Computed values

Crystal	Space group	Functional	Calculated minimum direct band gap [eV]
FeS2O8	P-1, No. 2	r²SCAN+rVV10	0.50